Within r2SCAN, interfacial Ir at coincident Cu(111)/Ru(0001) (solute coverage 1 atom per 0.72 nm², 13:12 coincidence cell, 16.1° rotation, Ru strained -2.7% and -2.7%) (remark: not checked against measurements; an idealized interface, with no sites tried inside the Ru; the conductor would break within itself first) is found to have an energy of segregation to the free ruthenium fracture surface from substitutional solution in bulk copper (negative when exothermic) of 1.27 eV.